Formula, Symmetry, Case, Method, Calculated band gap [eV]
Au6Ag5Ge, Immm, "(001) surface, 6.1 Å film", HSE06, 0.0
Cd4S3Te, R3m, -, PBEsol, 0.0